Computed values

model SiOCH: methylated a-SiO2, 2.8 Si-CH3 nm⁻², 1.4 OH nm⁻², tricarbonyl(cycloheptatriene)molybdenum adsorbed, 1.45 nm² supercell / transition-state theory on rev-vdW-DF2//r²SCAN+rVV10 (remark: not checked against measurements; one patch of a glass that a learned potential made; the slab may have a lower form) / Arrhenius activation energy Ea,des for desorption of the intact molecule, T = 250 °C 0.61 eV / decadic logarithm of the molecular desorption rate constant in s⁻¹ at 150 °C 11.2 / decadic logarithm of the molecular desorption rate constant in s⁻¹ at 250 °C 12.6